DFT results

r2SCAN run on tetragonal (P42/nmc) ZrO2 with La on 3.12% of the cation sites, Sc on 3.12% of the cation sites and compensating vacancies on 1.56% of the O sites, stress-free, one quasi-random Zr30LaScO63 cell (remark: the same calculation in r2SCAN+rVV10 missed its lab check) finished: relative energy with respect to the ferroelectric Pca2_1 phase = 9.9 meV per formula unit
r²SCAN on HSE06 geometries run on BN (boron nitride) in F-43m, nitrogen-site oxygen next to a vacant boron site (ON–VB), charge -1, spin 1/2, about Cs symmetry, nucleus: N with 4 B at 1.56 to 1.59 Å, 2.44 Å from the atom with the most spin, mean of 2 alike finished: ¹⁴N NQCC = 0.13 MHz, site spin magnetisation (Voronoi-cell integration) = 0.039 electrons
harmonic transition-state theory on r²SCAN+rVV10//rev-vdW-DF2 run on the reaction cyclo[CH(SiH2)CHCHCHCH]* → cyclo[CH(SiH)CHCHCHCH]* + H* on Si/Ti-terminated Ti5Si3(0001) (remark: the same calculation in rev-vdW-DF2 missed its lab check on barriers; run without spin, with rev-vdW-DF2's change with spin added; the program warned about an electronic state; the barrier may be too low, as DFT didn't follow the whole path) finished: log10(kf/s⁻¹) at 200 °C = 5.8, log10(kf/s⁻¹) at 300 °C = 7.2, log10(kf/s⁻¹) at 400 °C = 8.1, log₁₀(k_−1/s⁻¹), reverse step, per site with θ = 1 for each reacting adsorbate, T = 300 °C = 0.3
DD-RSH-CAM run on ordered Ga0.875Al0.125As in F-43m, interstitial silver atom (Ag_i), ordered alloy finished: Ag–Al nearest-neighbour bond length for charge +1 = 2.61 Å
PBEsol ΔSCF on r²SCAN+rVV10 geometries run on pristine Rh(111), C atom (bonded to 3 H and Si) of intact adsorbed SiMeCl3, coverage 1.01 × 10¹⁴ cm⁻² (remark: its lab check passed, but had no case like this; at best metastable, as a reacted form is lower) finished: C 1s core-level binding energy (CLBE, Fermi-level reference, aligned to one measured peak) = 284.46 eV
r²SCAN ΔSCF on r²SCAN+rVV10 geometries run on amorphous Al2O3 bearing 7.2 OH groups per square nanometer, C atom (bonded to H and 2 C) of intact adsorbed 2,2,6,6-tetramethyl-3,5-heptanedione (enol), coverage 0.45 × 10¹⁴ cm⁻² (remark: its lab check passed, but had no case like this; one small patch, and a learned potential made the glass; the surface is metastable, as it has a lower form) finished: C 1s core ionization energy (relative to the vacuum level of the surface with no adsorbate, calibrated using one experimental peak) = 290.05 eV
PBEsol ΔSCF on r²SCAN+rVV10 geometries run on chlorinated m-HfO2(-111) with 2.3 terminal Cl per nm² plus 6.9 bridging Cl per nm², surface Hf atom (bonded to 5 O and Cl, and to F of the adsorbate; 2.8 Å below the adsorbate-free surface's top heavy atom) beside reacted HF (split into F (on Hf) and H (on Cl)), coverage 0.76 × 10¹⁴ cm⁻² (remark: its lab check passed, but had no case like this; other products may be lower; less sure for a transition metal in a compound) finished: ΔBE(Hf 4f7/2) vs. the substrate peak = 0.10 eV
PBE0-D3(BJ) run on gaseous [IrCl(cod)]2, cod: 1,5-cyclooctadiene finished: Ir-Cl bond distance, center to ligand = 2.387 Å, minimum Ir-C distance from the central atom to a ligand = 2.081 Å, longest Ir-C bond length, centre to ligand = 2.094 Å, distance between the two central atoms = 2.929 Å
r²SCAN+rVV10 on rescaled r²SCAN geometries run on Mo3Al in Pm-3n, Ar trapped at a vacancy of Mo, Ar next to 6 Mo and 4 Al, including the vacancy's formation, Ar taken from Ar gas, removed Mo referred to the pure element (remark: not checked against measurements) finished: solution energy E_sol excluding zero-point energy = 9.31 eV, solution energy including r2SCAN zero-point energy = 9.35 eV
HSE06 run on NH3 on Se's site in free-standing monolayer 2H-WSe2 (remark: a charge is only barely stable) finished: favoured charge state q for EF in the middle of the gap = 0.00 e, most positive thermodynamically stable charge = 2 e, stable charge state, min. = -1 e
rev-vdW-DF2 run on bare Mo(110), band of the twist of NH2 bonded to two Mo (one mode per cell) at the reacting site before the step NH2* → NH* + H* (earlier: NH2 is adsorbed alone), 1.1 nm² cell (remark: not checked against measurements) finished: surface-normal component of the infrared intensity per cell = 0.0 km/mol
r2SCAN run on amorphous Ga-Zn-O with Ga:Zn = 1:2, Zn atom (bonded to 5 O at 1.95 to 2.37 Å), quenched, defect-free, sample ID 5 (remark: such values missed their lab check; a learned potential made the glass) finished: C_Q(⁶⁷Zn) = 34.1 MHz, EFG asymmetry parameter η = 0.61